[HSE06 on r2SCAN geometries] SiGe (F-43m) with V on 3.12% of the Ge sites (7.3×10²⁰ cm⁻³), ordered alloy, periodic array of neutral dopants, at the undoped r2SCAN lattice, no spin-orbit coupling (remark: not checked against measurements): band velocity at E_F normalised to the undoped value after correction for band folding by the dopant array = 0.80, unfolded spectral weight at the Fermi wave vector k_F = 81 %, V-projected weight of the band at E_F = 11 %, wavefunction weight of the undoped band on the replaced atom at k_F = 1.9 %
[RPBE] Nb self-diffusion along the Σ5 (210)[001] symmetric tilt grain boundary in bcc Nb (remark: the same calculation in r2SCAN missed its lab check): activation energy for diffusion along [001] (including any defect formation energy) = 0.65 eV
[HSE06-D3//r2SCAN+rVV10] W(CO)₆ adsorbed on the clean La₂O₃(0001) surface of the hexagonal phase, coverage 0.83 per nm², intact (remark: not checked against measurements): adsorbate binding energy E_b (more negative = stronger binding) = -1.45 eV
[HSE06 ΔSCF on r2SCAN+rVV10 geometries] (001) facet of monoclinic-phase HfO₂, fluorinated to 7.6 bridging F per nm², C atom (bonded to 3 H and N; one of 8 alike) of intact adsorbed Hf(NMe2)4, coverage 0.95 per nm² (remark: its lab check passed, but had no case like this; one of several forms of this termination; the surface is metastable, as it has a lower form): C 1s binding energy (referenced to the vacuum level of the adsorbate-free surface, calibrated to one measured line) = 290.86 eV
[PBEsol on r2SCAN geometries] iridium monosilicide [Pnma], Cr replacing Si, rich limits set by the pure elements or spontaneous vacancies, ignoring other compounds (remark: not checked against measurements): heat of solution of bulk chromium at the Ir-rich limit = 1.35 eV, heat of solution of bulk chromium at the Si-rich limit = 2.81 eV
[PBEsol] iridium [Fm-3m], Mn_Ir at the 60° 1/2⟨110⟩ dislocation, Burgers vector 1/2⟨110⟩, line along ⟨110⟩, glide plane (111), one defect per 8.1 Å of line: core-centre distance of the minimum-energy site = 1.6 Å
[r2SCAN with HSE06 band edges] silicon carbodiimide nitride [Aea2], Mn at an interstitial site (remark: a lower state may be missing; less sure for a partly filled d or f shell; an unsure finite-size correction; the host's gap may be too narrow): (2+/+) double donor level above the valence band = 2.40 eV, (2+/+) double donor level below the conduction band = 3.37 eV
[LAK on r2SCAN geometries] amorphous oxide with a metal composition of In:Ga:Zn = 1:1:4, O atom (bonded to 1 In, 1 Ga and 1 Zn; 3.33 Å from the defect) at interstitial H (charge +1; as a hydroxyl; nearest metals Zn at 2.4 Å, Ga at 2.4 Å, Zn at 2.6 Å, In at 2.7 Å and Ga at 2.8 Å) (remark: such values missed their lab check; a learned potential made the glass; includes a lasting rearrangement of the glass): oxygen-17 quadrupolar coupling C_Q = 2.67 MHz
[HSE06] HZO [Pc], Al–Ta defect pair (Al(Hf)–Ta(Hf)), polar orthorhombic phase, Hf and Zr in alternate (001) planes, charge +1, spin 1/2, about C1 symmetry: combined contribution of all aluminum atoms to the net spin magnetisation = -0.01 electrons, combined contribution of all hafnium atoms to the net spin magnetisation = -0.01 electrons, combined contribution of all oxygen atoms to the net spin magnetisation = 1.03 electrons, combined contribution of all tantalum atoms to the net spin magnetisation = 0.00 electrons, combined contribution of all zirconium atoms to the net spin magnetisation = -0.01 electrons
[r2SCAN] Ta substituting for Si at the coincidence interface of Si-terminated CoSi2(111) with Ta-terminated WC-type TaN(0001), most stable site, one solute atom per 0.86 nm², matched at 7:12 surface cells, rotated by 10.9°, TaN strained by -2.2% and -2.2% (remark: an idealized interface, with no sites tried inside the TaN): smallest Ta-Co spacing around the Ta solute = 2.36 Å, smallest Ta-Si spacing around the Ta solute = 2.67 Å, atoms-in-molecules (AIM) charge of the Ta solute atom = 1.34 e, atomic magnetic moment of the Ta solute, Hirshfeld partitioning = 0.00 Bohr magnetons, Voronoi volume of the Ta solute = 14.7 Å³
[r2SCAN on HSE06 geometries] cubic yttria, Zr–vacancy defect pair (Zr(Y)–V(O)), charge 0, spin 1/2, on the Y site with 6 O at a mean 2.28 Å, about C1 symmetry, nucleus: O with 1 Zr at 2.09 Å and 3 Y at 2.28 to 2.34 Å, 2.09 Å from the atom with the most spin (remark: in a test radical the isotropic part was over 25% off the all-electron value): Fermi contact hyperfine coupling a_iso of ¹⁷O = -5.60 MHz, uniaxial hyperfine constant b of the oxygen-17 nucleus (A∥ = a + 2b) = -3.92 MHz
[r2SCAN+rVV10] amorphous Ta₂O₅ with 4.7 OH groups/nm², surface O atom (bonded to Ta, and to Al of the adsorbate; 1.2 Å below the adsorbate-free surface's top heavy atom) beside the adsorbed product of the step O-H* + O-AlEt2* → (O)2AlEt* + C2H6 (earlier: AlEt3 monomer binds at O-H and loses Et as C2H6), coverage 0.79 per nm² (remark: one small patch, and a learned potential made the glass; the surface is metastable, as it has a lower form; the product may have lower forms): bonded O–Ta distance = 1.87 Å, substrate–adsorbate bond distance d(O–Al) = 1.75 Å
[r2SCAN with half a core hole] amorphous Ga-Zn oxide (Ga:Zn = 5:1), O atom (neighbours Ga at 1.87 Å (which has 4 O), Ga at 1.87 Å (4 O), Zn at 1.97 Å (4 O); 2.53 Å from the defect) at an O vacancy (charge 0; the missing O was bonded to 2 Ga and 1 Zn; nearest metals Ga at 1.4 Å, Ga at 1.6 Å, Zn at 2.3 Å, Ga at 2.8 Å and Ga at 3.2 Å), 1 eV broadening, energy scale calibrated to ZnO's measured peak (remark: not checked against measurements; a learned potential made the glass): absolute height of the 1st of 3 peaks in the oxygen K-edge absorption spectrum = 1.40 Mb, peak absorption cross section at the oxygen K edge (2nd peak out of 3) = 0.66 Mb, O K-edge XANES intensity at the top of peak 3 of 3 (as a cross section) = 0.41 Mb
[rev-vdW-DF2] amorphous InGaZnO₄ with 6.9 OH/nm², band of the Hf-O stretch of OH bonded to Hf and In (mixed with the bend of OH bonded to Ga and In; one mode per cell) at the reacting site before the step O-H* + O-HfCl3* → (O)2HfCl2* + HCl (earlier: HfCl4 binds at O-H and loses Cl as HCl), 1.2 nm² cell (remark: not checked against measurements; one small patch, and a learned potential made the glass): I_IR per cell (E ⊥ surface) = 4.9 km/mol
[RPBE-D3//r2SCAN+rVV10] GeH4 adsorbed on chlorinated rutile TiO2(110), with 2.6 terminal Cl and 2.6 bridging Cl per nm², coverage 0.87 per nm², reacted: split into GeH2 (on Cl and O) and H2 (unbound), 2 Ge-H bonds opened and 1 H-H bond formed (remark: not checked against measurements; depends on the slab's thickness; other products may be lower): E_ads for reactive adsorption from the gas phase (negative if exothermic) = -0.62 eV
[r2SCAN] amorphous oxide with a metal composition of In:Ga:Zn = 1:3:2, O atom (bonded to 1 In and 2 Zn; 3.25 Å from the defect) at interstitial H (charge -1; as H on metal; nearest metals Ga at 1.8 Å, In at 2.1 Å, Ga at 2.5 Å, Zn at 2.6 Å and Ga at 2.6 Å) (remark: not checked against measurements; a learned potential made the glass; usually not the lowest form at this charge; without the cell's charged background, about 0.2 eV higher per unit of positive charge; with the core hole its sign may differ): O 1s binding energy shift without final-state effects, relative to the O average in the defect-free film = -0.69 eV, initial-state O 1s core-level binding energy shift relative to the same atom in the defect-free structure = -0.05 eV
[r2SCAN] amorphous oxide with a metal composition of In:Ga:Zn = 3:1:2, In atom (neighbours O at 2.04, 2.15, 2.16 and 2.28 Å; H at 1.86 Å; nearest metal Ga at 3.23 Å; 1.86 Å from the defect) at an O vacancy holding two H (charge 0; as two H on metals; the missing O was bonded to 2 In, 1 Ga and 1 Zn; nearest metals In at 2.0 Å, In at 2.2 Å, Ga at 2.3 Å, Zn at 2.8 Å and Ga at 3.3 Å) (remark: not checked against measurements; a learned potential made the glass; includes a lasting rearrangement of the glass; with the core hole its sign may differ): In 1s binding energy shift without final-state effects, relative to the In average in the defect-free film = 0.30 eV, initial-state In 1s core-level binding energy shift relative to the same atom in the defect-free structure = 0.24 eV
[r2SCAN] Ta₅N₆ (tantalum nitride) [P6₃/mcm], Co at an interstitial site (remark: not checked against measurements; the ideal crystal is unstable in this method): heat of solution of Co from bulk cobalt = 2.28 eV
[r2SCAN molecular dynamics] surface obtained by adding 1.3 F atoms per nm² to bare Ru(0001), recoil ejection of F from the surface, kick along the outward normal to the F atom, which has 3 F-Ru bonds to the surface and is outermost, 0.76 nm² cell at 0 K (remark: not checked against measurements; the fragment may still share charge with the slab where its flight was stopped): estimated kinetic energy remaining in the outward motion of F once free of the surface, given a recoil of 4.323 eV = 0.11 eV
[r2SCAN+rVV10] rearranged, initially bare β-Si₃N₄(0001) with 1.3 N/nm² each replaced by 3 Br, 1.50 nm² cell (remark: a rebuilt layer, which a real surface needn't reach): pre-modification mean Bader charge of surface Si that becomes bonded to 1 added Br = 3.09 e, mean QTAIM (Bader) atomic charge of surface Si in the modified surface, 1 added Br attached = 3.10 e, starting mean length of the surviving Si–N back bonds at surface Si to which 1 added Br will be bonded = 1.771 Å, avg. Si-N back bond length, modified surface, intact bonds, surface Si with 1 added Br = 1.729 Å
[DD-PBE0 + transition-state theory with r2SCAN prefactors] interstitial H in amorphous In-Ga-Zn oxide (In:Ga:Zn = 2:1:1), 171-atom sample no. 4 (remark: a learned potential made the glass; the activation energy is too high, to judge by measurements): log10(D [cm²/s]) (q = +1, T = 100 °C) = -16.7
[r2SCAN] amorphous Ga-Zn oxide (Ga:Zn = 2:1), Ga atom (neighbours O at 1.87, 1.91, 1.93, 1.93 and 2.07 Å; nearest metal Ga at 2.99 Å; 5.38 Å from the defect) at an O vacancy holding one H (charge 0; as H on metal; the missing O was bonded to 2 Ga and 1 Zn; nearest metals Zn at 1.7 Å, Ga at 1.8 Å, Ga at 2.2 Å, Zn at 3.8 Å and Zn at 3.8 Å) (remark: a learned potential made the glass; the structure isn't a minimum in HSE06; it may ionize in a larger cell; this form is never the stable one in HSE06): N_s↑ − N_s↓ in the atom's PAW sphere = 0.007 electrons, atomic p spin population (PAW sphere) = 0.003 electrons, d-orbital spin population in the atom's PAW sphere = 0.001 electrons
[r2SCAN+rVV10] a single Sn adatom on monolayer MoTe2, unreacted with the surface (remark: this method missed its lab check): single-atom adsorption strength relative to the gas-phase atom (higher = more strongly bound) = 1.20 eV
[TASK] V_Si near the SiO₂/4H-SiC(1-100) interface, 5.6 Å into the 4H-SiC from interface 2, at a site bonded to 4 C (remark: one site in one model; the same calculation in HSE06 missed its lab check): effective electron correlation energy, U_eff, of the defect in charge state -2 = 0.45 eV, effective electron correlation energy, U_eff, of the defect in charge state -3 = 0.54 eV
[r2SCAN] yttrium aluminum garnet (Y₃Al₅O₁₂), Cr at an interstitial site: Bader charge of the Cr atom in charge state +5 = 2.09 e, Bader charge of the Cr atom in charge state +4 = 1.99 e, Bader charge of the Cr atom in charge state +3 = 1.74 e, Bader charge of the Cr atom in charge state +2 = 1.36 e, Bader charge of the Cr atom in charge state +1 = 0.84 e
[HISS] a Si dangling bond (backed by three N) with Sb in place of the Si near the interface of Si3N4 on the polar faces of GaN, 1.0 Å into the amorphous Si3N4 from interface 2, the N face, (000-1), of GaN against Si3N4 (remark: one site in one model; not checked against measurements): passivation reaction energy (negative if exothermic) exchanging atoms with rhombohedral Sb and Si (Fermi level at mid-gap of GaN) = 2.39 eV
[PBEsol] cobalt [P6₃/mmc], under a constant hydrostatic tension of 2 GPa, in tension along [0001], other stresses relaxed, stress and strain counted from the hydrostatic state (remark: past the first instability in PBEsol): magnetic moment per 2-atom cell at 27.5% tensile strain = 3.51 Bohr magnetons, magnetic moment per 2-atom cell at 30% tensile strain = 3.52 Bohr magnetons, magnetic moment per 2-atom cell at 32.5% tensile strain = 3.54 Bohr magnetons
[r2SCAN+rVV10] amorphous phase of LaAlO₃, one Ar atom, at one cell's lowest site, centred 2.12 Å from the nearest atom of the undisturbed glass, closest contact Ar to O 2.85 Å, at rest (remark: a learned potential made the glass; bonds of the glass change; counted from a lower form of the glass; a structure isn't fully relaxed): ω_harm of the guest (highest mode, fixed host) = 170 1/cm, 2nd highest guest harmonic frequency in the frozen-host approximation = 160 1/cm, 3rd largest harmonic wavenumber of the guest species with the host immobilized = 110 1/cm
[transition-state theory on r2SCAN+rVV10] amorphous phase of GeSe₂, reaction Ge-Se + NH3 → Ge-NH2 + H-Se of one molecule with one Ge-Se bond, at one 2.4 Å bond picked for a low product, with the attacked Ge bonded to 4 Se, and the leaving Se to 1 Se and 1 Ge at an angle of 108° to the bond (remark: not checked against measurements; a learned potential made the glass; the highest of 2 saddles; a higher saddle may lie on the way; no tunnelling or back reaction): pre-exponential factor including the ZPE term at 900 °C (log10 of the value in s⁻¹) = 12.5
[PBE0-D3(BJ)/SMD//B3LYP-D4] H₃O⁺-assisted cleavage of the Si–N bond by HF in water for the Si(NH₂)₃-N(CH₃)SiH₃ cluster model of SiCN, 3 further explicit waters, etchant at 1 mol/L, its parts already together, associative path (remark: this method missed its lab check): G(first intermediate, adduct) − G(separated reactants) at 25 °C = -50.7 kJ/mol, ΔG(separated reactants → TS2) at 25 °C with 2 H transfers in TS2 = -52.0 kJ/mol, free energy of intermediate 2 (an adduct) with respect to the isolated reactants at 25 °C = -96.7 kJ/mol, relative free energy of TS3 (2 H transfers, 25 °C, isolated reactants = 0) = -84.7 kJ/mol, Gibbs energy ΔG at 25 °C of the third intermediate (an adduct) referenced to infinitely separated reactants = -96.1 kJ/mol
[r2SCAN on HSE06 geometries] monoclinic ZrO2 [P21/c], Cl on O's site next to Y on Zr's site, charge -1, spin 1/2, on the O site with 3 Zr at a mean 2.09 Å, about C1 symmetry, nucleus: Zr with 7 O at 2.06 to 2.29 Å, 5.56 Å from the atom with the most spin: site spin magnetisation (Voronoi-cell integration) = 0.006 electrons
[r2SCAN+rVV10 on rescaled rev-vdW-DF2 geometries] Ni/Si-terminated NiSi(010) with one Si atom 3.3 Å below the surface replaced by Ru, axes b < a < c (remark: the same calculation in rev-vdW-DF2 missed its lab check on pure metals): substitutional energy of Ru at the Si site (μ_Ru and μ_Si from the pure solids) = 1.69 eV, E_segr from a like site at 5.0 Å depth to this site (negative if exothermic) = -1.17 eV